Simulation summary

Formula & Symmetry & Case & Method & Remark & Result \\
\hline
wurtzite AlN & #186 & Zn-Zn pair (Zn_Al–Zn_Al), charge +1, spin 3/2, about Cs symmetry, nucleus: Al with 4 N at 1.87 to 1.91 Å, 1.91 Å from the atom with the most spin, mean of 2 alike, the higher in isotropic coupling's size of 2 such & hybrid DFT (HSE06) & - & ²⁷Al quadrupolar coupling constant 5.42 MHz; EFG asymmetry parameter η 0.49; spin-up minus spin-down electron count in the atom's Voronoi cell -0.003 electrons; s-orbital spin population in the atom's PAW sphere -0.003 electrons; N_p↑ − N_p↓ in the atom's PAW sphere -0.003 electrons; N_d↑ − N_d↓ in the atom's PAW sphere 0.003 electrons \\
α-Al₂O₃ & - & Y-vacancy pair (Y_Al–V_Al), charge 0, spin 1/2, about C1 symmetry, nucleus: Al with 6 O at 1.83 to 1.98 Å, 1.98 Å from the atom with the most spin & PBEsol on HSE06 geometries & a lower, rearranged state exists & ²⁷Al quadrupolar coupling constant 4.06 MHz; spin-up minus spin-down electron count in the atom's Voronoi cell -0.004 electrons \\